Calculated properties

the transition state of the gas-phase ligand exchange SiF3CH3 + Al(CH3)3 → SiF2(CH3)2 + Al(CH3)2F, singlet path by ωB97X-D3(BJ) => r(Si–F) for the bond being broken 1.83 angstrom, Mayer bond order of the breaking Si–F bond 0.57, r(Al–C) for the bond being broken 2.15 angstrom, Mayer bond order of the breaking Al–C bond 0.50, d(Si–C) of the forming bond 2.10 angstrom, Mayer bond index for the forming Si-C bond 0.75